Computed values

the study of doping limits (r2SCAN, against HSE06's band edges) run on Zn3Ta2O8 in C2/c, no. 15 finished: depth of the n-type pinning level below the bottom of the conduction band = 0.98 eV, p-type doping limit relative to the valence band maximum = 1.66 eV